Task: estimate the r2SCAN+rVV10 result for orthorhombic Ba2Ge2Se5 (Pnma) (at T = 300 K).
Answer: lattice thermal conductivity (a) 1.0 W/(m K), lattice thermal conductivity (b) 0.93 W/(m K) and lattice thermal conductivity (c) 0.96 W/(m K)

Task: estimate the HSE06 with spin–orbit coupling result for electron carriers in tetragonal silver tetrafluoroaurate (I4/mcm).
Answer: Seebeck coefficient at 300 K (doping 1e+18 per cm³) -632 μV/K, Seebeck coefficient at 300 K (doping 1e+19 per cm³) -435 μV/K, Seebeck coefficient at 300 K (doping 1e+20 per cm³) -249 μV/K and Seebeck coefficient at 300 K (doping 1e+21 per cm³) -110 μV/K

Task: estimate the r2SCAN meta-GGA result for chalcopyrite copper aluminium disulphide.
Answer: mean longitudinal polar phonon 54 meV

Q: What does r2SCAN meta-GGA give for AlCNb2 MAX phase?
A: The vibrational free energy (50 K) is 59 meV/atom, the vibrational free energy (100 K) is 58 meV/atom, the vibrational free energy (200 K) is 48 meV/atom, the vibrational free energy (298 K) is 31 meV/atom, the vibrational free energy (600 K) is -61 meV/atom and the vibrational free energy (1000 K) is -239 meV/atom.